{"formula": "WSi2", "sg": "I4/mmm", "case": "stacking fault on (110), with a shift of 1/4[1-11]", "xc": "LDA on r2SCAN geometries", "remark": "the same calculation in r2SCAN missed its lab check", "fault energy [mJ/m²]": 475}
{"formula": "Ir", "sg": "Fm-3m", "case": "three-layer (111) twin lamella, both faces together", "xc": "PBEsol on r2SCAN geometries", "remark": "not checked against measurements", "fault energy [mJ/m²]": 350}
{"formula": "AlN", "sg": "P6_3mc", "case": "I1 stacking fault on (0001), under 3% compressive strain along the plane's normal, counting the work against that constant stress", "xc": "LDA on r2SCAN geometries", "remark": "not checked against measurements", "fault energy [mJ/m²]": 155}
{"formula": "AlSb", "sg": "F-43m", "case": "antiphase domain boundary on (110), with 10×10²⁰ free electrons per cm³", "xc": "HSE06 on r2SCAN geometries", "remark": "not checked against measurements; the cell has little or no gap", "fault energy [mJ/m²]": 400}
{"formula": "Si", "sg": "Fd-3m", "case": "ISF lying in the (111) plane, with 2×10²⁰ free holes per cm³", "xc": "PBEsol on r2SCAN geometries", "remark": "not checked against measurements", "fault energy [mJ/m²]": 31.2}
{"formula": "GaN", "sg": "P6_3mc", "case": "I1 stacking fault on (0001), under 2% compressive biaxial strain in the plane", "xc": "PBEsol on r2SCAN geometries", "remark": "not checked against measurements", "fault energy [mJ/m²]": 18.6}
{"formula": "Hf", "sg": "P6_3/mmc", "case": "coherent (10-11) twin boundary", "xc": "r2SCAN meta-GGA", "remark": "not checked against measurements", "fault energy [mJ/m²]": 176}
{"formula": "InSb", "sg": "F-43m", "case": "antiphase domain boundary on (110), after sliding sideways from the ideal structure", "xc": "PBEsol on r2SCAN geometries", "remark": "not checked against measurements", "fault energy [mJ/m²]": 188}
{"formula": "AlCo", "sg": "Pm-3m", "case": "antiphase domain boundary on (110), with a shift of 1/2[1-11], after sliding sideways from the ideal structure, under 3% compressive strain along the plane's normal, counting the work against that constant stress", "xc": "RPBE on r2SCAN geometries", "remark": "the same calculation in r2SCAN missed its lab check", "fault energy [mJ/m²]": 1174}
{"formula": "Pt", "sg": "Fm-3m", "case": "coherent (111) twin boundary, under 3% compressive strain along the plane's normal, counting the work against that constant stress", "xc": "LDA on r2SCAN geometries", "remark": "not checked against measurements", "fault energy [mJ/m²]": 203}
{"formula": "InP", "sg": "F-43m", "case": "antiphase domain boundary on (110), after sliding sideways from the ideal structure, under 3% tensile strain along the plane's normal, counting the work against that constant stress", "xc": "HSE06 on r2SCAN geometries", "remark": "not checked against measurements", "fault energy [mJ/m²]": 466}
{"formula": "SiC", "sg": "F-43m", "case": "extrinsic (extra-plane) stacking fault on (111)", "xc": "r2SCAN meta-GGA", "remark": "not checked against measurements", "fault energy [mJ/m²]": -1.0, "fault energy before relaxation [mJ/m²]": 1.2}
{"formula": "TaIr3", "sg": "Pm-3m", "case": "(111) SESF, with a shift of 1/3[-1-12] on each of two neighbouring planes", "xc": "LDA on r2SCAN geometries", "remark": "the same calculation in r2SCAN missed its lab check", "fault energy [mJ/m²]": 41.7}
{"formula": "CdTe", "sg": "F-43m", "case": "coherent (111) twin boundary, a rotation twin, under 3% compressive strain along the plane's normal, counting the work against that constant stress", "xc": "r2SCAN meta-GGA", "remark": "not checked against measurements", "fault energy [mJ/m²]": 6.8}
{"formula": "Ge", "sg": "Fd-3m", "case": "ISF lying in the (111) plane, with 2×10²⁰ free electrons per cm³", "xc": "PBEsol on r2SCAN geometries", "remark": "not checked against measurements", "fault energy [mJ/m²]": 70.0}
{"formula": "BN", "sg": "P63mc", "case": "inversion domain boundary of the type IDB* on (11-20)", "xc": "PBEsol on r2SCAN geometries", "remark": "not checked against measurements", "fault energy [mJ/m²]": 941}
{"formula": "AuCu3", "sg": "Pm-3m", "case": "coherent (111) twin boundary, under 3% compressive strain along the plane's normal, counting the work against that constant stress", "xc": "LDA on r2SCAN geometries", "remark": "not checked against measurements", "fault energy [mJ/m²]": 47.8}
{"formula": "AlTi", "sg": "P4/mmm", "case": "coherent (111) twin boundary, under 3% tensile strain along the plane's normal, counting the work against that constant stress", "xc": "LDA on r2SCAN geometries", "remark": "not checked against measurements", "fault energy [mJ/m²]": 78.8}
{"formula": "BeO", "sg": "P6_3mc", "case": "prism-plane stacking fault with (11-20) fault plane, with a shift of 1/2[1-101]", "xc": "HSE06 on r2SCAN geometries", "remark": "not checked against measurements", "fault energy [mJ/m²]": 1079}
{"formula": "AlP", "sg": "F-43m", "case": "antiphase domain boundary on (112), after sliding sideways from the ideal structure, mean of two inequivalent boundaries", "xc": "HSE06 on r2SCAN geometries", "remark": "not checked against measurements; the cell has little or no gap; the two boundaries charge each other, so it depends on their spacing", "fault energy [mJ/m²]": 1471}
{"formula": "Ru", "sg": "Fm-3m", "case": "ISF lying in the (111) plane", "xc": "LDA on r2SCAN geometries", "fault energy [mJ/m²]": -602}
{"formula": "C", "sg": "Fd-3m", "case": "ISF lying in the (111) plane, with 10×10²⁰ free electrons per cm³", "xc": "PBEsol on r2SCAN geometries", "remark": "not checked against measurements", "fault energy [mJ/m²]": 296}
{"formula": "ZnS", "sg": "F-43m", "case": "coherent (111) twin boundary, a rotation twin, with 2×10²⁰ free electrons per cm³", "xc": "LDA on r2SCAN geometries", "remark": "not checked against measurements", "fault energy [mJ/m²]": 8.5}
{"formula": "Mg", "sg": "P63/mmc", "case": "coherent twin boundary on (10-11)", "xc": "r2SCAN meta-GGA", "remark": "not checked against measurements", "fault energy [mJ/m²]": 97.9}
{"formula": "AlRh", "sg": "Pm-3m", "case": "antiphase domain boundary on (110), with a shift of 1/2[1-11], after sliding sideways from the ideal structure, under 3% compressive strain along the plane's normal, counting the work against that constant stress", "xc": "r2SCAN meta-GGA", "remark": "this method missed its lab check", "fault energy [mJ/m²]": 978}
{"formula": "intrinsic stacking fault on the (111) plane of an fcc Cu0.917Mg0.083 random solid solution", "case": "without segregation", "xc": "RPBE on r2SCAN geometries", "remark": "the same calculation in r2SCAN missed its lab check", "fault energy [mJ/m²]": 23.0}
{"formula": "Re", "sg": "P6_3/mmc", "case": "extrinsic (extra-plane) stacking fault on (0001)", "xc": "r2SCAN meta-GGA", "remark": "not checked against measurements", "fault energy [mJ/m²]": 341, "fault energy before relaxation [mJ/m²]": 347}
{"formula": "intrinsic stacking fault on (111) in a random diamond-cubic Si0.667Ge0.333 alloy", "case": "without segregation", "xc": "PBEsol on r2SCAN geometries", "remark": "the same calculation in r2SCAN missed its lab check", "fault energy [mJ/m²]": 41.9}
{"formula": "GaP", "sg": "F-43m", "case": "ISF lying in the (111) plane, under 2% compressive biaxial strain in the plane", "xc": "PBEsol on r2SCAN geometries", "remark": "not checked against measurements", "fault energy [mJ/m²]": 22.2}
{"formula": "I2 stacking fault on (0001) in a random wurtzite Zn0.833Mg0.167O alloy", "case": "without segregation", "xc": "PBEsol on r2SCAN geometries", "remark": "the same calculation in r2SCAN missed its lab check", "fault energy [mJ/m²]": 71.3}
{"formula": "CdSe", "sg": "F-43m", "case": "ISF lying in the (111) plane", "xc": "r2SCAN meta-GGA", "fault energy [mJ/m²]": -1.1, "fault energy before relaxation [mJ/m²]": -1.0}
{"formula": "AlAs", "sg": "F-43m", "case": "antiphase domain boundary on (110), after sliding sideways from the ideal structure, under 3% tensile strain along the plane's normal, counting the work against that constant stress", "xc": "r2SCAN meta-GGA", "remark": "not checked against measurements", "fault energy [mJ/m²]": 935}